Computed values

crystal, case, theory, remark, "lowest removal energy found among the sites, with any ligands supplied by the surface [eV]"
"hydroxylated monoclinic HfO2(-111), with 2.3 terminal OH and 2.3 bridging OH per nm², after replacing 3.1 OH per nm² by F", "removal of one surface atom as HfF4(g), 1.31 nm² cell", RPBE//r²SCAN+rVV10, not checked against measurements; an upper bound, 3.49
"rearranged form of amorphous Al2O3 with F, after adsorbing 5.4 HF per nm²", "removal of one surface atom as AlF3(g), 1.11 nm² cell", r²SCAN+rVV10, "not checked against measurements; a rebuilt layer, which a real surface needn't reach; an upper bound; one patch of a glass that a learned potential made", 3.67
"Ru(0001) surface carrying 11.9 adsorbed sulfur atoms per nm², with no termination before adsorption", "removal of one surface atom as Ru(g), 0.76 nm² surface cell", r²SCAN+rVV10, "not checked against measurements; a rebuilt layer, which a real surface needn't reach; an upper bound", 7.22
"F/Si(100), coverage 6.8 F nm⁻², adsorbed on the clean p(2×2) buckled-dimer reconstruction", "removal of one surface atom as SiF4(g), 1.18 nm² surface cell", HSE06//r²SCAN+rVV10, not checked against measurements; an upper bound, 4.15